Computed values

r2SCAN+rVV10 run on AgAuTe [C2/m, no. 12] finished: interband contribution to ε2 at 3 eV = 15, interband contribution to ε2 at 5 eV = 8.6
r²SCAN run on ScMg3Cu8 [P3m1, no. 156] finished: interband contribution to ε2 at 0.5 eV = 139, interband contribution to ε2 at 0.75 eV = 63, interband contribution to ε2 at 1 eV = 44, interband contribution to ε2 at 1.25 eV = 27, interband contribution to ε2 at 1.5 eV = 16, interband contribution to ε2 at 2 eV = 15
r²SCAN run on La3Cu4Zn2 [C2/m, no. 12] finished: interband contribution to ε2 at 0.5 eV = 73, interband contribution to ε2 at 0.75 eV = 64, interband contribution to ε2 at 1 eV = 51, interband contribution to ε2 at 1.25 eV = 39, interband contribution to ε2 at 1.5 eV = 22, interband contribution to ε2 at 2 eV = 7.3
r²SCAN run on Nb2Ir2In [P4/mbm] finished: interband contribution to ε2 at 3 eV = 24, interband contribution to ε2 at 5 eV = 17
r²SCAN run on Ni3Pt [P4/mmm, no. 123] finished: interband contribution to ε2 at 0.5 eV = 63, interband contribution to ε2 at 0.75 eV = 37, interband contribution to ε2 at 1 eV = 37, interband contribution to ε2 at 1.25 eV = 38, interband contribution to ε2 at 1.5 eV = 33, interband contribution to ε2 at 2 eV = 19
r²SCAN run on LaPd5Si2 [Immm, no. 71] finished: interband contribution to ε2 at 3 eV = 11, interband contribution to ε2 at 5 eV = 6.3
r²SCAN run on LaPdAgSn2 [I-4m2, no. 119] finished: interband contribution to ε2 at 0.5 eV = 19, interband contribution to ε2 at 0.75 eV = 25, interband contribution to ε2 at 1 eV = 16, interband contribution to ε2 at 1.25 eV = 13, interband contribution to ε2 at 1.5 eV = 15, interband contribution to ε2 at 2 eV = 14
r²SCAN run on BaIrAl4 [Pmma, no. 51] finished: interband contribution to ε2 at 3 eV = 13, interband contribution to ε2 at 5 eV = 7.8
r²SCAN run on Sc2NiGe3 [Cm, no. 8] finished: interband contribution to ε2 at 0.5 eV = 92, interband contribution to ε2 at 0.75 eV = 54, interband contribution to ε2 at 1 eV = 39, interband contribution to ε2 at 1.25 eV = 31, interband contribution to ε2 at 1.5 eV = 26, interband contribution to ε2 at 2 eV = 23
r²SCAN run on YZnGa [P-6m2, no. 187] finished: interband contribution to ε2 at 3 eV = 11, interband contribution to ε2 at 5 eV = 10
r²SCAN run on PrPdCd [P-62m] finished: interband contribution to ε2 at 3 eV = 12, interband contribution to ε2 at 5 eV = 6.4
r²SCAN run on Y2RuRh [Fm-3m, no. 225] finished: interband contribution to ε2 at 3 eV = 9.3, interband contribution to ε2 at 5 eV = 9.8
r²SCAN run on SrZn4 [I4/mmm, no. 139] finished: interband contribution to ε2 at 3 eV = 5.0, interband contribution to ε2 at 5 eV = 4.3
r²SCAN run on Sc2PdZn6 [C2/m, no. 12] finished: interband contribution to ε2 at 3 eV = 13, interband contribution to ε2 at 5 eV = 7.8
r²SCAN run on La2ScMg5 [I4/mmm, no. 139] finished: interband contribution to ε2 at 3 eV = 7.2, interband contribution to ε2 at 5 eV = 4.7
r²SCAN run on BaAg5In [I-4m2, no. 119] finished: interband contribution to ε2 at 0.5 eV = 91, interband contribution to ε2 at 0.75 eV = 63, interband contribution to ε2 at 1 eV = 35, interband contribution to ε2 at 1.25 eV = 31, interband contribution to ε2 at 1.5 eV = 31, interband contribution to ε2 at 2 eV = 11